Computed values

Formula, Symmetry, Functional, Energy of formation [eV per atom]
trirutile ZnTa2O6, -, HSE06, -2.64
monoclinic Mg2Au3TaO6, C2/m, HSE06, -1.78
Cs2In2Al, Immm, r²SCAN+rVV10, -0.23
triclinic PbLa6O4(PO4)4, P-1, r2SCAN, -3.21
Co9GeSi2, Pmmn, r2SCAN, -0.17
Mn4GaSe8, F-43m, r2SCAN, -0.72
hexagonal ScAl2Te4, P6_3mc, rev-vdW-DF2, -0.64
calcite-type ScBO3, -, r2SCAN, -3.27